{"compound": "Ga2Al2SbAs3", "space_group": "Cm", "method": "DFT-PBEsol", "remark": "doubtful: it includes the strain energy of another functional's geometry", "formation energy [eV/atom]": -0.29}